Calculated properties

| formula | symmetry | theory | peak entropy change in 5 T per volume [mJ/(cm³ K)] | peak entropy change in 5 T [J/(kg K)] |
|---|---|---|---|---|
| AgInCr4S8 thiospinel | - | classical Monte Carlo in a field (on HSE06's couplings and r2SCAN's moments) | 25 | 6.0 |
| rhombohedral AlVO3 | R3c | classical Monte Carlo in a field (on HSE06's couplings and r2SCAN+U's moments) | 67 | 14.8 |
| tetragonal VOF | P4_12_12 | classical Monte Carlo in a field (on HSE06's couplings and r2SCAN+U's moments) | 60 | 13.9 |
| orthorhombic V3O4F2 | Pmn2_1 | classical Monte Carlo in a field (on HSE06's couplings and r2SCAN+U's moments) | 37 | 8.2 |